Computed values

At the transition-state theory on ωB97M-V//r2SCAN+rVV10 level, the reaction O-Ni(C5H5)* + N2H4 → O-Ni(NHNH2)* + CpH (co-reactant's ligand exchange; following O-H* + NiCp2 → O-Ni(C5H5)* + CpH; the grafted Ni is bonded to one O of the surface) on α-cristobalite SiO2(101) with 4.9 single silanols per nm² (1.63 nm² cell) (remark: r2SCAN+rVV10 missed its lab check on barriers) shows a log10 of the rate in s⁻¹ per unoccupied site for gas-phase reactant at 1 Torr crossing the barrier at 200 °C of -6.4, a log10 of the rate in s⁻¹ per unoccupied site for gas-phase reactant at 1 Torr crossing the barrier at 300 °C of -5.2, a log10 of the rate in s⁻¹ per unoccupied site for gas-phase reactant at 1 Torr crossing the barrier at 400 °C of -4.3, a log10 of the rate coefficient in s⁻¹ for crossing the barrier out of the adsorbed state at 100 °C of -11.4, a log10 of the rate coefficient in s⁻¹ for crossing the barrier out of the adsorbed state at 200 °C of -6.3 and a log10 of the rate coefficient in s⁻¹ for crossing the barrier out of the adsorbed state at 300 °C of -3.1.

At the transition-state theory on HSE06-D3(BJ)//r2SCAN+rVV10 level, the etch step Cl2(g) → Cl (on the site's neighbour Si) + Cl (on the site's own Si), with the surface's Si-Si parted (the first reaction of Cl2 near the Si-Si back bond of (*O)(*Si)(*SiCl)SiCl; O inserted in one of its back bonds) on Si(100)-(2×1), with one Cl on each dimer atom (1.18 nm² cell) (remark: r2SCAN+rVV10 missed its lab check on barriers; another bond may react more easily) shows a log10 of the forward rate per vacant site (s⁻¹) from the gas at a reactant partial pressure of 1 Torr and 25 °C of -7.7, a log10 of the forward rate per vacant site (s⁻¹) from the gas at a reactant partial pressure of 1 Torr and 250 °C of -3.3, a log10 of the forward rate per vacant site (s⁻¹) from the gas at a reactant partial pressure of 1 Torr and 600 °C of -0.8, a common logarithm of the rate coefficient in s⁻¹ for crossing the barrier from the adsorbed state at 25 °C of -1.1 and a common logarithm of the rate coefficient in s⁻¹ for crossing the barrier from the adsorbed state at 250 °C of 4.4.

According to transition-state theory on r2SCAN+rVV10, the reaction GaCH3(g) + H* → GaH(CH3)* (insertion in a surface bond) at a surface Ge atom on Ge(110)-H surface (surface supercell of 1.36 nm²) (remark: not checked against measurements) has a log10 of the rate in s⁻¹ per unoccupied site for gas-phase reactant at 1 Torr crossing the barrier at 300 °C of 1.7, a log10 of the rate in s⁻¹ per unoccupied site for gas-phase reactant at 1 Torr crossing the barrier at 400 °C of 1.8, a log10 of the rate in s⁻¹ per unoccupied site for gas-phase reactant at 1 Torr crossing the barrier at 500 °C of 1.9, a log10 of the rate coefficient in s⁻¹ for crossing the barrier out of the adsorbed state at 300 °C of 9.0, a log10 of the rate coefficient in s⁻¹ for crossing the barrier out of the adsorbed state at 400 °C of 9.5 and a log10 of the rate coefficient in s⁻¹ for crossing the barrier out of the adsorbed state at 500 °C of 9.9.

According to transition-state theory on RPBE//r2SCAN+rVV10, the reaction N-H* + SiMe2Cl2 → N-SiMe2Cl* + HCl (first ligand exchange) on β-Si₃N₄(0001) (NH₂: 6.0/nm², NH: 6.0/nm²) (simulation cell of area 1.50 nm²) (remark: r2SCAN+rVV10 missed its lab check on barriers) has a log10 of the gas-surface reaction rate per available site (s⁻¹) at a reactant partial pressure of 1 Torr and 100 °C of -21.0, a log10 of the gas-surface reaction rate per available site (s⁻¹) at a reactant partial pressure of 1 Torr and 200 °C of -16.7, a log10 of the gas-surface reaction rate per available site (s⁻¹) at a reactant partial pressure of 1 Torr and 300 °C of -13.9 and a log10 of the gas-surface reaction rate per available site (s⁻¹) at a reactant partial pressure of 1 Torr and 400 °C of -11.9.